First-principles data

According to rev-vdW-DF2//r2SCAN+rVV10, the reaction SiH3* + H* → SiH2* + H2(g) (elimination from an adsorbed fragment; the group's H leaves with the other site's H) at two neighbouring atoms of a step's edge (Si-SiH3 and Si-H) on otherwise H-covered Si(001)-2×1 with unrebonded SB steps (4.73 nm² cell) (remark: not checked against measurements) has an activation barrier of 2.38 eV.
According to HSE06-D3(BJ)//r2SCAN+rVV10 with a CCSD(T) cluster correction, the reaction SnH2* → Sn* + H2(g) (elimination from an adsorbed fragment; the group's H leaves with one of its own H atoms) bridging neighbouring atoms of two dimers in one row (Ge and Ge) on otherwise H-covered Si(001)-2×1, with its top layer of Ge (2.36 nm² cell) (remark: not checked against measurements) has an activation barrier of 1.68 eV and a reverse barrier (from the adsorbed products) of 1.37 eV.
At the r2SCAN+rVV10 level, the reaction H(g) + Cl* → HCl(g) (abstraction by a radical) at a surface Si atom at a step's edge on 4H-SiC(000-1) with bilayer-height steps and H termination away from the reaction site (a neighbouring Si bears H, 2.62 nm² cell) (remark: this method missed its lab check on barriers) shows an activation barrier (from the adsorbed state) of 0.46 eV, a transition-state energy (relative to the separated reactants) of 0.36 eV, a reverse barrier (from the adsorbed products) of 0.28 eV and an overall barrier (largest rise from any state to a later one, desorption included) of 0.46 eV.
At the HSE06-D3(BJ)//r2SCAN+rVV10 level, the reaction In (adatom) + Ga (top layer) → In (top layer) + Ga (adatom) (an adatom's exchange into the top layer) on clean GaAs(110) (1.35 nm² cell) (remark: not checked against measurements) shows an activation barrier of 1.55 eV and a reverse barrier of 1.08 eV.
According to r2SCAN+rVV10, the reaction Si(nPr)(OMe)3 → Si(nPr)(OMe)2* + OMe* (Si(nPr)(OMe)3 = trimethoxy(propyl)silane) on amorphous TiO₂ with 4.1 OH/nm² (1.46 nm² cell) (remark: this method missed its lab check on barriers; one patch of a glass that a learned potential made) has an activation barrier (from the adsorbed state) of 0.20 eV and a transition-state energy (relative to the separated reactants) of -1.20 eV.
According to RPBE//r2SCAN+rVV10, the etch step HCl(g) → Cl (on 1 W) + H (on 1 O) (HCl splitting its H-Cl bond, starting over W and O) on bare monoclinic WO3(001) (1.08 nm² cell) (remark: not checked against measurements) has an activation barrier (from the adsorbed state) of 0.13 eV, a transition-state energy (relative to the separated reactants) of 0.20 eV, a reverse barrier of -0.06 eV and an overall barrier (largest rise from any state to a later one) of 0.27 eV.
At the r2SCAN+rVV10 level, the etch step (*O)3Si(CH3) + HF(g) + H2O(g) → (*O)2SiF(CH3) + *OH + H2O(g) (HF breaking the Si-O back bond, with H2O as the proton's relay) on α-cristobalite SiO2(101) with 4.9 single silanols per nm² (1.63 nm² cell) (remark: this method missed its lab check on barriers) shows an activation barrier (from the adsorbed state) of 1.61 eV, a transition-state energy (relative to the separated reactants) of 0.19 eV and a reverse barrier (from an intermediate) of 0.11 eV.
According to r2SCAN+rVV10, the ligand transfer Cl* + Hacac → acac* + HCl, which hands acac to a top Hf atom (originally bonded to 4 O and 3 Cl) on chlorinated monoclinic HfO2(-111), with 9.2 Cl per nm² (1.31 nm² cell) (remark: this method missed its lab check on barriers; a higher saddle may lie on the way; a lower path may exist; includes the strain of a crowded layer) has an activation barrier (from the adsorbed state) of 1.36 eV, a transition-state energy (relative to the separated reactants) of 0.80 eV and an overall barrier (largest rise from any state to a later one, desorption included) of 1.36 eV.